First-principles data

initially bare Si(100), with buckled dimers (p(2×2)), then modified (added HCl: 0.8 per nm²), recoil ejection of H from the surface, kick along the outward normal to the H atom, which has 1 H-Si bond to the surface and lies 0.49 Å below the highest atom, 1.18 nm² cell at 0 K / r²SCAN / H–Si bond length to the surface before the recoil: 1.49 Å / initial Bader charge of the H recoil atom: -0.60 e